optB88-vdW gives SnSi5C3Ge3 (space group P3m1) a density of states within about 0.4 eV of the Fermi level of 0.267 states/eV per atom.
PBE predicts that Hf1 Nb3 O8 (space group Pmmm) has a density of states within about 0.4 eV of the Fermi level of 0.477 states/eV per atom.
PBE gives C2 Nb1 Si1 (space group P3m1) (-0.8% biaxial strain in the (0001) plane) a density of states within about 0.4 eV of the Fermi level of 0.376 states/eV per atom, an energy relative to the unstrained cell of 1.933 meV/atom and a mean in-plane stress, positive in tension of -3.026 GPa.
LDA gives VMo3C2 (space group Pc) (-1% biaxial strain in the (001) plane) a density of states within about 0.4 eV of the Fermi level of 0.565 states/eV per atom.